First-principles data

We ran r²SCAN on ZrO2 (P42/nmc, No. 137) (remark: doubtful: it includes the strain energy of another functional's geometry) and found that its total energy relative to the CaF₂-type structure is -27.70 meV atom⁻¹.
We ran WC on anatase HfO2 (I41/amd) (remark: doubtful: it includes the strain energy of another functional's geometry) and found that its total energy relative to the CaF₂-type structure is -26.93 meV atom⁻¹.